DFT results

r2SCAN run on lead niobium zirconium oxide Pb₂NbZrO₆ (space group P4/mmm, No. 123), ε_biax = +2% in the (001) plane finished: density of electronic states g(E) within roughly 0.2 eV on either side of the Fermi level = 0.356 states/eV per atom, strain energy = 10.92 meV per atom, avg. in-plane stress (+ = tension) = 6.043 GPa
r2SCAN+rVV10 run on Ga₂AlSbN₂As₂ (space group P3m1, No. 156) finished: density of electronic states g(E) within roughly 0.2 eV on either side of the Fermi level = 0.192 states/eV per atom
WC run on W-Rh-Co-Al compound W₂RhCoAl₄ (space group R-3m, No. 166), pressurized to 12 GPa finished: density of electronic states g(E) within roughly 0.2 eV on either side of the Fermi level = 1.149 states/eV per atom, spin polarization P close to the Fermi level = -49.36 %, largest single-site spin moment (m_max) = 0.906 μB
WC run on Heusler Ni₂MnSn (space group Fm-3m, No. 225) finished: density of electronic states g(E) within roughly 0.2 eV on either side of the Fermi level = 0.622 states/eV per atom, average Fermi velocity = 4.545 10⁵ m/s, spin polarization P close to the Fermi level = -25.71 %, largest single-site spin moment (m_max) = 3.639 μB